With r²SCAN+rVV10, we obtain for ZnSbAsO6(100) in P42nm, tetragonal a semilocal ionisation energy of 8.44 eV and a semilocal electron affinity of 7.06 eV.